Computed values

Formula  Space group  Theory  Result
hexagonal Mn1 O1 Se6 Y4  P63mc, #186  r2SCAN shifted to the HSE06 gap  refractive index at long wavelengths 2.70; electronic permittivity 7.29; refractive index at 589 nm 2.90; birefringence at long wavelengths 0.055; birefringence at 589 nm 0.073; Abbe number 9.9
tetragonal Co4 Sc5 Sn1  P4/mmm, #123  DFT (r2SCAN)  net spin moment (with spin-orbit coupling) 1.66 μB per formula unit
MnRuRhGa  F-43m  DFT (r2SCAN)  mean Bader charge (Mn) 0.82 e; mean Bader charge (Ru) -0.57 e; mean Bader charge (Rh) -0.74 e; mean Bader charge (Ga) 0.48 e
trigonal Al1 Ge1 Mo1  P3212, #153  DFT (r2SCAN)  interband ε2 (3 eV) 16; interband ε2 (5 eV) 17